First-principles data

1. 4H-SiC (P63mc) with Be on 2.78% of the C sites (1.3×10²¹ cm⁻³), periodic array of neutral dopants, site beside 4 Si (quasi-cubic), at the undoped r2SCAN lattice, site symmetry 3m, no spin-orbit coupling: r2SCAN meta-GGA (remark: not checked against measurements; another form is close in energy, and other methods may prefer it; the valence band edge is ill-defined) theoretical centroid of the second-lowest majority-spin impurity band in the band gap, measured from the valence band maximum 0.60 eV, theoretical lower edge of the second-lowest majority-spin in-gap impurity band relative to the valence band maximum 0.30 eV, theoretical second-lowest majority-spin in-gap impurity band, top above E_VBM 0.83 eV, occupation of the second-lowest majority-spin in-gap impurity band 100 %, share on Be of the second-lowest majority-spin impurity band in the gap 25 %, 2nd-lowest majority-spin in-gap IB weight on Be's neighbors 26 %